| formula | case | theory | remark | nearest-neighbour distance from Sn [Å] |
|---|---|---|---|---|
| Sn interstitial in a-Si4O5N2 | charge +1, mean over cells' lowest sites | r²SCAN | this method missed its lab check; a learned potential made the glass; charge or spin leaves the guest in some cells | 2.25 |